Computed values

argutite (germanium oxide), missing oxygen atom, charge +1, spin 1/2, about C2v symmetry, nucleus: Ge with 5 O at 1.82 to 1.90 Å, with the most spin, mean of 2 alike | r²SCAN on HSE06 geometries (remark: this charge is never the stable one) | ⁷³Ge quadrupolar coupling constant 16.3 MHz | atomic spin population (Voronoi partitioning) 0.211 electrons